DFT results

We ran ωB97M-V/SMD//B3LYP-D4 with 12 explicit outer waters and a learned potential's vibrations on the aqueous conversion of [Ru(OH)4(H2O)2] (octahedral, triplet) to [Ru(OH)4(H2O)] (trigonal bipyramidal, singlet) (any H2O consumed or released counted as liquid water) (remark: not checked against measurements; unsure by about 10 kJ/mol) and found that its change in standard Gibbs free energy at 25 °C is 35.0 kJ mol⁻¹.
We ran HSE06 on r²SCAN geometries on an O atom (bonded to 3 In; 3.98 Å from the defect) at interstitial H (charge +1; as a hydroxyl; nearest metals In at 2.6 Å, In at 2.6 Å, In at 2.7 Å, In at 3.2 Å and In at 3.5 Å) in amorphous indium gallium zinc oxide with an atomic ratio of In:Ga:Zn = 4:1:1 (remark: such values missed their lab check; a learned potential made the glass; the structure isn't a minimum in HSE06) and found that its NQCC C_Q for ¹⁷O is 5.20 MHz.